DFT results

- LiCuO2 (space group #14): the Wannier-Mott model (on r2SCAN's masses and permittivity) (remark: by the Wannier-Mott model) calculated electron–hole binding energy counted in the optical gap E_opt 0.09 eV
- Zn14As2S17 (space group #8): the Wannier-Mott model (on r2SCAN's masses and permittivity) (remark: by the Wannier-Mott model) calculated electron–hole binding energy counted in the optical gap E_opt 0.39 eV
- Sr2LuIn3O8 (space group #31): the Wannier-Mott model (on r2SCAN's masses and permittivity) (remark: by the Wannier-Mott model) calculated electron–hole binding energy counted in the optical gap E_opt 0.23 eV